Calculated properties

Calculations on a single gas-phase pair of neutral Kr and Cd atoms (putative electronic ground state) with scalar-relativistic r2SCAN yield an energy of the next electron configuration found above the lowest at 0.3 Å separation of 0.33 eV, an energy of the next electron configuration found above the lowest at 0.45 Å separation of 0.05 eV, an energy of the next electron configuration found above the lowest at 0.5 Å separation of 0.08 eV, an energy of the next electron configuration found above the lowest at 0.7 Å separation of 0.06 eV and an energy of the next electron configuration found above the lowest at 0.8 Å separation of 0.52 eV.